First-principles data

AlAs (F-43m) (tensile axis [111], superimposed isotropic tension held at 2 GPa, remaining stresses relaxed, with the hydrostatically expanded crystal as the stress and strain reference) was studied in r2SCAN, where its lateral strain ε_lat parallel to [1-10] at 15% axial extension equals -1.3 % and its lateral strain ε_lat parallel to [1-10] at 17.5% axial extension equals -1.3 %.
An ordered alloy with Pb on 1 of 16 W sites in W (Im-3m) (neutral W15Pb cell of symmetry Pm-3m, in tension along [100], other stresses relaxed) was studied in r2SCAN, where its lateral strain ε_lat parallel to [010] at 1% axial extension equals -0.3 %, its lateral strain ε_lat parallel to [010] at 2.5% axial extension equals -0.8 %, its lateral strain ε_lat parallel to [010] at 5% axial extension equals -1.5 %, its lateral strain ε_lat parallel to [010] at 7.5% axial extension equals -2.3 %, its lateral strain ε_lat parallel to [010] at 10% axial extension equals -3.1 % and its lateral strain ε_lat parallel to [010] at 12.5% axial extension equals -4.0 %.
Within r2SCAN, IrAl3 (P63/mmc) (Na3As-type, uniaxial tension along [2-1-10], other stress components relaxed) (remark: past the first instability in r2SCAN) is found to have a transverse strain ε_⊥ orthogonal to [0001] and the load under an applied tensile strain of 5% of -2.5 %, a transverse strain ε_⊥ orthogonal to [0001] and the load under an applied tensile strain of 7.5% of -3.2 %, a transverse strain ε_⊥ orthogonal to [0001] and the load under an applied tensile strain of 10% of -3.8 %, a transverse strain ε_⊥ orthogonal to [0001] and the load under an applied tensile strain of 12.5% of -4.2 %, a transverse strain ε_⊥ orthogonal to [0001] and the load under an applied tensile strain of 15% of -4.7 % and a transverse strain ε_⊥ orthogonal to [0001] and the load under an applied tensile strain of 17.5% of -5.0 %.
Within r2SCAN, SiC (P63mc) (wurtzite structure, in tension along [0001], other stresses relaxed) is found to have a transverse strain ε_⊥ orthogonal to [2-1-10] and the load under an applied tensile strain of 1% of -0.1 %, a transverse strain ε_⊥ orthogonal to [2-1-10] and the load under an applied tensile strain of 2.5% of -0.2 %, a transverse strain ε_⊥ orthogonal to [2-1-10] and the load under an applied tensile strain of 5% of -0.3 %, a transverse strain ε_⊥ orthogonal to [2-1-10] and the load under an applied tensile strain of 7.5% of -0.3 %, a transverse strain ε_⊥ orthogonal to [2-1-10] and the load under an applied tensile strain of 10% of -0.4 % and a transverse strain ε_⊥ orthogonal to [2-1-10] and the load under an applied tensile strain of 12.5% of -0.4 %.
V2AlC (P63/mmc) (MAX phase, tensile loading along [10-10] under uniaxial-stress conditions) was studied in r2SCAN, where its transverse strain ε_⊥ orthogonal to [-12-10] and the load under an applied tensile strain of 15% equals -4.6 %, its transverse strain ε_⊥ orthogonal to [-12-10] and the load under an applied tensile strain of 17.5% equals -5.3 %, its transverse strain ε_⊥ orthogonal to [-12-10] and the load under an applied tensile strain of 20% equals -6.0 %, its transverse strain ε_⊥ orthogonal to [-12-10] and the load under an applied tensile strain of 22.5% equals -6.7 %, its transverse strain ε_⊥ orthogonal to [-12-10] and the load under an applied tensile strain of 25% equals -7.4 % and its transverse strain ε_⊥ orthogonal to [-12-10] and the load under an applied tensile strain of 27.5% equals -8.3 %.
Within r2SCAN, NiGe (Pnma) (MnP structure with b < a < c, under uniaxial tensile stress in the [001] direction) is found to have a lateral strain ε_lat parallel to [100] at 1% axial extension of -0.2 %, a lateral strain ε_lat parallel to [100] at 2.5% axial extension of -0.5 %, a lateral strain ε_lat parallel to [100] at 5% axial extension of -0.8 %, a lateral strain ε_lat parallel to [100] at 6.2% axial extension of -1.4 %, a lateral strain ε_lat parallel to [100] at 6.9% axial extension of -1.8 % and a lateral strain ε_lat parallel to [100] at 7.5% axial extension of -2.2 %.
Within r2SCAN, an ordered alloy with Cu substituting for 1 of 16 Ru atoms in Ru (P63/mmc) (electrically neutral P-6m2 cell of Ru15Cu, tensile test along [0001], fully relaxed apart from the imposed strain) (remark: run without spin, though a magnetic state lies lower at the highest stress) is found to have a transverse strain ε_⊥ orthogonal to [2-1-10] and the load under an applied tensile strain of 1% of -0.2 %, a transverse strain ε_⊥ orthogonal to [2-1-10] and the load under an applied tensile strain of 2.5% of -0.6 %, a transverse strain ε_⊥ orthogonal to [2-1-10] and the load under an applied tensile strain of 5% of -1.1 %, a transverse strain ε_⊥ orthogonal to [2-1-10] and the load under an applied tensile strain of 7.5% of -1.5 %, a transverse strain ε_⊥ orthogonal to [2-1-10] and the load under an applied tensile strain of 8.8% of -1.7 % and a transverse strain ε_⊥ orthogonal to [2-1-10] and the load under an applied tensile strain of 10% of -2.0 %.
NbAl3 (I4/mmm) (D022 structure, under a constant hydrostatic tension of 2 GPa, in tension along [001], other stresses relaxed, stress and strain counted from the hydrostatic state) was studied in r2SCAN, where its transverse strain ε_⊥ orthogonal to [100] and the load under an applied tensile strain of 1% equals -0.1 %, its transverse strain ε_⊥ orthogonal to [100] and the load under an applied tensile strain of 2.5% equals -0.3 %, its transverse strain ε_⊥ orthogonal to [100] and the load under an applied tensile strain of 5% equals -0.5 %, its transverse strain ε_⊥ orthogonal to [100] and the load under an applied tensile strain of 7.5% equals -0.7 %, its transverse strain ε_⊥ orthogonal to [100] and the load under an applied tensile strain of 10% equals -0.8 % and its transverse strain ε_⊥ orthogonal to [100] and the load under an applied tensile strain of 12.5% equals -0.9 %.
CuI (F-43m) (tensile loading in the [100] direction, uniaxial stress state) was studied in r2SCAN (remark: past the first instability in r2SCAN), where its transverse strain ε_⊥ orthogonal to [010] and the load under an applied tensile strain of 60% equals -10.3 %, its transverse strain ε_⊥ orthogonal to [010] and the load under an applied tensile strain of 62.5% equals -10.3 %, its transverse strain ε_⊥ orthogonal to [010] and the load under an applied tensile strain of 65% equals -10.3 %, its transverse strain ε_⊥ orthogonal to [010] and the load under an applied tensile strain of 67.5% equals -10.4 % and its transverse strain ε_⊥ orthogonal to [010] and the load under an applied tensile strain of 70% equals -10.6 %.
Within r2SCAN, VSi2 (P6222) (C40 structure, in tension along [2-1-10], other stresses relaxed) (remark: run without spin, though a magnetic state lies lower at the highest stress) is found to have a lateral strain ε_lat parallel to [0001] at 15% axial extension of -2.3 %, a lateral strain ε_lat parallel to [0001] at 17.5% axial extension of -2.8 %, a lateral strain ε_lat parallel to [0001] at 20% axial extension of -3.4 % and a lateral strain ε_lat parallel to [0001] at 22.5% axial extension of -4.1 %.
Within r2SCAN, ZrC (Fm-3m) (tensile loading in the [111] direction, uniaxial stress state) (remark: past the first instability in r2SCAN) is found to have a lateral strain ε_lat parallel to [1-10] at 17.5% axial extension of -2.4 %, a lateral strain ε_lat parallel to [1-10] at 20% axial extension of -2.7 %, a lateral strain ε_lat parallel to [1-10] at 22.5% axial extension of -2.9 %, a lateral strain ε_lat parallel to [1-10] at 25% axial extension of -3.2 %, a lateral strain ε_lat parallel to [1-10] at 27.5% axial extension of -3.5 % and a lateral strain ε_lat parallel to [1-10] at 30% axial extension of -3.7 %.